Calculated properties

Formula, Space group, Functional, Shear modulus [GPa], Modulus of elasticity in tension [GPa], Poisson ratio (ν), Density [g/cm^3], Hydrostatic bulk modulus [GPa], Universal anisotropy index A^U
ZnMnGa4Se8, "P-4, #81", r2SCAN+rVV10, 25.1, 63.4, 0.26, 5.06, 44.4, 0.92
Zr3ZnGa3, "C2/m, #12", r2SCAN, 77.8, 192, 0.24, 7.10, 122, 0.48
YBiRu2O7, "Imma, #74", r2SCAN, 87.7, 228, 0.30, 7.56, 188, 0.02
Ca2Co2Rh3B4, Fmmm, r2SCAN, 97.6, 246, 0.26, 6.59, 170, 0.13
Sr2Ag2SeSF2, "P4mm, #99", r2SCAN, 30.2, 77.8, 0.29, 5.75, 61.1, 0.30
Ni3Rh4Ir2, "C2/m, #12", r2SCAN, 132, 340, 0.28, 13.9, 261, 0.46
Mg3RuPd2Ga3, "P-62m, #189", r2SCAN, 42.3, 112, 0.32, 6.84, 103, 0.26
Zr4PdC2, "Cmcm, #63", r2SCAN, 90.1, 229, 0.27, 7.14, 168, 0.08
LaPt4In, "F-43m, #216", r2SCAN, 49.8, 136, 0.36, 15.1, 162, 0.16
Sc4CoRh3, "Pmmm, #47", r2SCAN, 62.2, 162, 0.30, 6.95, 135, 0.02
ThRhAl, "P-62m, #189", r2SCAN, 44.3, 119, 0.34, 9.76, 122, 0.18
Sc6SbSe5, "C2/m, #12", r2SCAN, 44.6, 114, 0.27, 5.13, 83.6, 1.6
Ba2MgAu4Zn3, "P-4m2, #115", r2SCAN, 12.3, 34.6, 0.40, 9.15, 59.7, 2.0
Sr2Mg2In3, "Cmcm, #63", r2SCAN, 20.8, 52.5, 0.26, 4.49, 36.1, 0.62
TiMoIr6, "P-6m2, #187", r2SCAN, 201, 505, 0.25, 18.8, 342, 0.09
Y3ScAl8, "R3m, #160", r2SCAN, 69.6, 165, 0.18, 3.71, 87.3, 0.04